Computed values

When the (110) surface of Sr2Ta2O7 (C2/m) (5.6 Å film) is calculated with HSE12s+SOC, the ionization potential is 7.68 eV.
We ran TASK on a sheet of Bi2In2Sb2Te9 and found that its ionization potential is 5.12 eV.
When the CaMnF₆ (100) surface (C2/m) (11.7 Å film) is calculated with r²SCAN+rVV10, the ionization potential is 8.88 eV.
We ran HSE12s on the Ba₂HgAsSb (010) surface (P2₁/m) (14.1 Å film) and found that its ionization potential is 4.04 eV.
When the MgZrN₂ (101) surface (I4₁/amd) (12.0 Å film) is calculated with r2SCAN, the ionization potential is 4.39 eV.
We ran PBEsol on the (11-20) surface of MgCdZn2Te4 (P3m1) (11.0 Å film) and found that its ionization potential is 5.44 eV.
When the MgCdSSe (010) surface (Cm) (10.4 Å film) is calculated with HISS, the ionization potential is 7.00 eV.
When the ZnInPS (11-20) surface (R3m) (16.0 Å film) is calculated with r²SCAN+D3(BJ), the ionization potential is 5.58 eV.